DFT results

[r2SCAN on HSE06 geometries] wurtzite ZnO [P6_3mc, No. 186], Pd incorporated on the Zn sublattice, charge +1, spin 3/2, about C3v symmetry, nucleus: Zn with 4 O at 1.95 to 2.01 Å, 3.3 Å from the atom with the most spin, mean of 6 alike (remark: the isotropic part lacks core polarization): isotropic hyperfine coupling constant of ⁶⁷Zn = -2.32 MHz, Zn-67 anisotropic HFCC A_dip (A∥ = A_iso + 2A_dip) = -0.44 MHz